Computed values

HSE06 predicts that As on Si's site next to a vacancy of C in 4H-SiC (P63mc) (4H polytype, charge 0, spin 1/2, on the hexagonal site of Si and the quasi-cubic site of C, about Cs symmetry, nucleus: C with 4 Si at 1.88 to 1.89 Å, 1.88 Å from the atom with the most spin) has an isotropic HFCC for ¹³C of 33.0 MHz, a ¹³C anisotropic hyperfine parameter b (A∥ = a + 2b) of 3.92 MHz, a Voronoi spin population of the atom of 0.045 electrons, an atomic s spin population ρs (PAW sphere) of 0.005 electrons and a site-projected net spin of p character (PAW sphere) of 0.019 electrons.